With PBEsol, we obtain for Sc2Pd2HgAu in Amm2, No. 38 a wavenumber of the lowest-lying optical phonon at the Brillouin zone centre (negative if imaginary) of 31.41 cm⁻¹.

With MACE-MPA-0 (machine-learned potential), we obtain for Ca3SeTe2 in P-3m1, No. 164 a Hill shear modulus of 26.61 GPa, an aggregate Young's modulus Y (VRH) of 64.89 GPa, an elastic stiffness constant C11 of 72.95 GPa, an elastic stiffness constant C12 of 20.78 GPa, an elastic stiffness constant C13 of 23.15 GPa and an elastic stiffness constant C33 of 66.49 GPa.

With HSE03, we obtain for MnAl2 in P4/mmm, No. 123 a calculated band gap E_g of 0.00 eV.

With PET-OMat-S (machine-learned potential), we obtain for TlCu2Bi in Pmmn a volume of 21.3 Å^3/atom.

Calculations on Mn5Al in P4/mmm, No. 123 with r2SCAN (remark: doubtful; without LO-TO splitting) yield a highest optical phonon frequency at Γ of 305 cm⁻¹.

With PBEsol, we obtain for Zn7Se6Te in Imm2, No. 44 an orientationally averaged effective hole mass (harmonic average) of 0.265 mₑ, a Hill shear modulus of 28.05 GPa, an aggregate Young's modulus Y (VRH) of 73.18 GPa, a ν_H of 0.305, a longitudinal acoustic velocity (polycrystalline average) of 4.284 km/s and a v_t (polycrystal) of 2.271 km/s.

With PET-OMAD-S (machine-learned potential), we obtain for Al4P2BiSb in P-4m2, No. 115 a wavenumber of the lowest-lying optical phonon at the Brillouin zone centre (negative if imaginary) of 48.03 cm⁻¹.

With PBEsol, we obtain for HP3-SiS2 (+1.6% biaxial strain in the (100) plane) a calculated direct gap E_g,dir of 3.129 eV.